Calculated properties

Crystal & Space group & Case & Theory & Result \\
\hline
In3BP3As & R3m & - & SevenNet-0 (machine-learned potential) & lowest optical phonon frequency at Γ (imaginary shown as negative) 33.40 cm-1 \\
Ta4W & R-3m & -4.5% uniaxial strain along [11-20], other dimensions held & r2SCAN & lowest optical phonon frequency at Γ (imaginary shown as negative) 136.6 cm-1 \\
trigonal B6P2AsSb3 & P3m1, #156 & - & r2SCAN & lowest optical phonon frequency at Γ (imaginary shown as negative) 68.66 cm-1; direction-averaged lattice contribution to the thermal conductivity at 300 K 113.1 W/mK; κph(300 K) perpendicular to the c axis 151.9 W/mK; isotropic average of the lattice thermal conductivity tensor at 300 K in the absence of isotopic disorder 135.6 W/mK \\
rhombohedral ScInAl2N4 & R-3m, #166 & - & PBEsol & lowest optical phonon frequency at Γ (imaginary shown as negative) 116.4 cm-1; ⟨ε∞⟩ 7.638; long-wavelength refractive index n∞ averaged over polarisation directions 2.764; signed birefringence (nε − nω) 0.021 \\